Computed values

compound; symmetry; case; method; remark; result
SiO2(101) (α-cristobalite, 4.9 F nm⁻²); -; "surface O atom (bonded to 2 Si, and to Zr of the adsorbate; 1.3 Å below the adsorbate-free surface's top heavy atom) beside reacted Zr(NMe2)4 (split into C6H18FN3Zr (with F from the slab, on O and Si) and C2H6N (on Si)), adsorbate coverage of 0.61 per nm²"; r2SCAN+rVV10; other products may be lower; "shortest O–Si bond length 1.64 Å; longest O–Si bond length 1.71 Å; oxygen–zirconium bond distance to the adsorbate 2.59 Å"
aqueous species VF3(OH)(H2O)2⁻; -; distorted octahedron, 2S+1 = 3; B3LYP-D4/C-PCM with no outer waters; -; "minimum bond length r_min(V–F) 1.907 Å; longest V–F bond distance 1.937 Å; V–O(hydroxide) bond distance 1.900 Å; length of the shortest V–OH₂ bond 2.196 Å; max. vanadium–water bond length r(V–Ow) 2.267 Å"
hydroxylated HfO2(-111) of the monoclinic phase, with 2.3 terminal and 2.3 bridging OH groups per nm²; -; "reaction O-H* + O-Mg(C5H5)* → (O)2Mg* + CpH (later ligand exchange; following O-H* + MgCp2 → O-Mg(C5H5)* + CpH; the grafted Mg is bonded to two O and one OH of the surface), A_cell = 1.31 nm²"; r2SCAN+rVV10; not checked against measurements; "ΔE_rxn (to separated products) 2.54 eV; energy of reaction to the adsorbed products, without desorption 1.24 eV; desorption energy E_des of the gaseous product 1.30 eV"
reaction Mo(CH2CHCH2)Cp(CO)2* → Mo(CH2CHCH2)Cp(CO)* + CO* on Mo(110) precovered with 9.1 CO per nm²; -; slab cell with a surface area of 1.75 nm²; rev-vdW-DF2; "this method missed its lab check on clean surfaces' barriers; any barrier to entering the layer is left out"; transition-state energy relative to the gas-phase reactant -1.45 eV
beta-Ga2O3; C2/m; Mg_{Ga}-Mg_{Ga} pair, charge +1, spin 3/2, on the Ga site with 6 O at a mean 2.00 Å and the Ga site with 6 O at a mean 2.00 Å, about C1 symmetry, nucleus: Mg with 6 O at 1.97 to 2.15 Å, part of the defect, 2.15 Å from the atom with the most spin; DFT-HSE06; the isotropic part lacks core polarization; "²⁵Mg A-tensor eigenvalue closest to zero 1.16 MHz; ²⁵Mg principal hyperfine coupling constant of intermediate magnitude 1.26 MHz; principal value of A(²⁵Mg) with the greatest magnitude 1.45 MHz"
diamond-cubic Ge; Fd-3m; C on Ge's site next to N on Ge's site, at the measured lattice, charge -3, C1 symmetry, local vibrational mode: the 2nd highest of 5, an asymmetric Ge-C-Ge stretch; DFT-HSE06; -; ω_harm (64-site cell, 1 k-point) 612 1/cm
surface reaction SiHCl3* → SiCl3* + H* over IrSi(011), Si-terminated, axes b < a < c, with a preadsorbed Ir density of 19.1 per nm²; -; slab cell with a surface area of 1.57 nm²; harmonic transition-state theory on optB88-vdW//rev-vdW-DF2; "the same calculation in rev-vdW-DF2 missed its lab check on clean surfaces' barriers; may be too fast, as any rise to the separated fragments isn't counted; further bonds break past the saddle"; base-10 logarithm of the reactive sticking coefficient at 300 °C -0.4
reaction Ru(cymene)(tmm)* → Ru(tmm)* + cymene* on Ru(0001) precovered with 5.0 H per nm²; -; 1.59 nm² cell, cymene: p-cymene, tmm: trimethylenemethane; RPBE//rev-vdW-DF2; "the search may have missed a lower arrangement of the layer; any barrier to entering the layer is left out; the saddle is mainly another motion than the bond's breaking"; transition-state energy relative to the gas-phase reactant 1.98 eV
lutetium-doped GaN, hexagonal BN-like polymorph with planarity enforced, 33.3% cation-site doping; -; in-plane lattice fixed to that of wurtzite (0001) at -1% biaxial strain, one Ga32Lu16N48 special quasirandom structure; DFT-PBEsol; not checked against measurements; "a-axis length 3.325 Å; lattice constant c 5.139 Å"
layered hexagonal phase of AlN containing zinc at 12.5% and tin at 12.5% of the cation sites, constrained to stay flat; -; fully relaxed, single Al36Zn6Sn6N48 SQS; DFT-r2SCAN; not checked against measurements; "a-axis length 3.349 Å; lattice constant c 4.362 Å"
amorphous 1:3:6 indium-gallium-zinc oxide; -; "Ga atom (with a share of the trapped electrons; neighbours O at 1.86, 1.90 and 1.98 Å; nearest metal Ga at 2.43 Å; 1.47 Å from the defect) at an O vacancy (charge 0; the missing O was bonded to 2 Ga and 1 Zn; nearest metals Ga at 1.5 Å, Ga at 1.6 Å, Zn at 2.4 Å, Ga at 3.3 Å and Zn at 3.5 Å)"; HSE06 ΔSCF on r2SCAN geometries; "not checked against measurements; a learned potential made the glass"; ΔEB(Ga 2p) with respect to the pristine-film Ga average -0.10 eV
gaseous Hf(OEt)4; -; name: tetraethoxohafnium; G0W0@ωB97X-D3(BJ)//ωB97X-D3(BJ); not checked against measurements; "ionisation energy of occupied level 1, counted from the highest, degenerate levels grouped 9.8 eV; ionisation energy of occupied level 2, counted from the highest, degenerate levels grouped 10.5 eV; ionisation energy of occupied level 3, counted from the highest, degenerate levels grouped 10.9 eV; ionisation energy of occupied level 4, counted from the highest, degenerate levels grouped 13.2 eV; ionisation energy of occupied level 5, counted from the highest, degenerate levels grouped 13.4 eV; ionisation energy of occupied level 6, counted from the highest, degenerate levels grouped 13.6 eV"
amorphous 3:1:1 indium-gallium-zinc oxide; -; "O atom (bonded to 3 In and 1 Ga; 4.00 Å from the defect) at interstitial H (charge -1; as a hydroxyl; nearest metals Ga at 2.5 Å, In at 2.6 Å, In at 2.7 Å, Zn at 2.8 Å and In at 2.8 Å)"; DFT-r2SCAN; "such values missed their lab check; a learned potential made the glass; it may ionize in a larger cell; metals trap two of the electrons, and in HSE06 such forms are almost never as stable as charge +1"; "¹⁷O NMR quadrupolar coupling parameter C_Q 2.56 MHz; ηQ 0.77"
bare Re(0001); -; ordered monolayer of the thiol C10H5F17S (R-SH → RS* + ½ H2, R = 1H,1H,2H,2H-perfluorodecyl), 2.54 molecules per nm², 1 per cell; optB88-vdW on rev-vdW-DF2 geometries; "this kind of calculation missed its lab check; such changes were mostly too negative; noisy by about 0.05 eV"; overlayer-induced change in work function ΔW -0.70 eV
4H-SiC; P6_3mc; S_{C}-N_{i} pair, C(h) site, total magnetization 1 μ_B (q = 0) and 0 μ_B (q = -1), metastable structure at q = -1; HISS; "one charge is never the lowest (negative U); this method missed its lab check"; "transition level ε(-1/0) measured from the VBM 3.60 eV; transition level ε(-1/0) measured down from the CBM 0.08 eV"
GaSb; F-43m; biaxial tension, εxx = εyy, σzz = 0, z ⊥ (110); RPBE; -; "in-plane Cauchy stress (σ1 + σ2)/2 under 0.8% biaxial strain 0.70 GPa; in-plane Cauchy stress (σ1 + σ2)/2 under 2% biaxial strain 1.71 GPa; in-plane Cauchy stress (σ1 + σ2)/2 under 4% biaxial strain 3.14 GPa; in-plane Cauchy stress (σ1 + σ2)/2 under 6% biaxial strain 4.31 GPa; in-plane Cauchy stress (σ1 + σ2)/2 under 8% biaxial strain 5.23 GPa; in-plane Cauchy stress (σ1 + σ2)/2 under 10% biaxial strain 5.88 GPa"
TiO2-ended tetragonal SrTiO3(001) after HF adsorption at 9.9 per nm² on the bare surface; -; removal of one surface atom as SrF2(g), 1.21 nm² slab cell; RPBE//r2SCAN+rVV10; "not checked against measurements; a rebuilt layer, which a real surface needn't reach; an upper bound"; lowest-energy removal cost among the sites examined, any ligands taken off the surface 3.53 eV
reaction Ir(C2H4)2(Cp)* → Ir(C2H4)(Cp)* + C2H4* on Ir(111) precovered with 3.7 NH per nm²; -; slab cell with a surface area of 1.61 nm²; harmonic transition-state theory on RPBE//rev-vdW-DF2; "the layer has a lower arrangement that the search missed; the search may have missed a lower arrangement of the layer; a lower path, on which other bonds change too, may exist; DFT didn't follow the whole path; may be too fast, as any rise to the separated fragments isn't counted"; "log10(kf/s⁻¹) at 200 °C -12.5; log10(kf/s⁻¹) at 300 °C -8.2; log10(kf/s⁻¹) at 400 °C -5.2; log10(reaction probability per collision from the gas) at 300 °C, site blocking by the layer ignored -27.2"
the gas-phase dissociative electron attachment e⁻ + W(CO)5(thf) → W(CO)5⁻ + THF; -; thf: tetrahydrofuran; PBE0-D3(BJ)//ωB97X-D3(BJ); not checked against measurements; thermodynamic energy threshold E_thr at 0 K -1.00 eV
MgO; Fm-3m; Ga on Mg's site next to Sc on Mg's site, charge +1, spin 1/2, about C2v symmetry, nucleus: Mg with 6 O at 2.07 to 2.11 Å, 4.24 Å from the atom with the most spin, mean of 2 alike; DFT-HSE06; "this charge is never the stable one; the isotropic part lacks core polarization"; "²⁵Mg A-tensor eigenvalue closest to zero -5.82 MHz; ²⁵Mg principal hyperfine coupling constant of intermediate magnitude -5.82 MHz; principal value of A(²⁵Mg) with the greatest magnitude -6.81 MHz"
single Co adatom at a triangular-microfacet step edge (B step) on the (0001) face of Os; -; -; r2SCAN+rVV10; -; ΔE(terrace → step foot) -0.640 eV
amorphous 1:2:1 indium-gallium-zinc oxide; -; "O atom (bonded to 1 In and 2 Ga; 3.56 Å from the defect) (the higher in coupling of 2 such) at an O vacancy holding two H (charge +2; as one H on metal and a hydroxyl; the missing O was bonded to 1 In, 1 Ga and 1 Zn; nearest metals Zn at 1.9 Å, Ga at 2.1 Å, In at 2.9 Å, Ga at 3.3 Å and Ga at 3.3 Å)"; HSE06 on r2SCAN geometries; "such values missed their lab check; a learned potential made the glass"; ¹⁷O NMR quadrupolar coupling parameter C_Q 5.31 MHz
binding of the C5HF6O2⁻ anion to [Co(H2O)6]²⁺ yielding [Co(C5HF6O2)(H2O)4]⁺ + 2 H2O in water; -; ligand, in any protonation state: hexafluoroacetylacetonate; LC-ωPBE-D3(BJ)/SMD//B3LYP-D4 with no outer waters; "the same calculation in ωB97M-V/SMD missed its lab check; the method's mean absolute error on like measurements is 10.4 log units"; binding constant expressed as log10 K at 25 °C 7.6
bare Pt(111); -; "reaction AlMe2* → AlMe* + Me* (further dissociation; following AlMe3 → AlMe2* + Me*; the grafted Al is bonded to three Pt of the surface), 1.07 nm² cell"; RPBE//r2SCAN+rVV10; "not checked against measurements; a ligand had already left the adsorbed group, unlike in the equation; its electronic state is in doubt; the starting fragment isn't quite the equation's; the starting surface has a lower form"; "forward barrier from the beginning of the reaction path 1.87 eV; activation energy of the reverse reaction 0.54 eV"